Calculated properties

Crystal & Method & Remark & Static relative permittivity \\
\hline
a-ZrO$_{2}$-Y$_{2}$O$_{3}$-SiO$_{2}$ (17.6 mol% Y$_{2}$O$_{3}$ and 8.2 mol% SiO$_{2}$, balance ZrO$_{2}$) & DFT (r2SCAN) & a learned potential made the glass & 21.7 \\
a-H$_{0.44}$C$_{0.29}$Si$_{0.27}$ (ρ = 2.104 g/cm³) & DFT (r2SCAN) & a learned potential made the glass & 6.52 \\
amorphous Al61Y39 oxide & DFT (r2SCAN) & a learned potential made the glass & 13.3 \\
amorphous Si72Ca28 oxide & DFT (r2SCAN) & a learned potential made the glass & 6.28 \\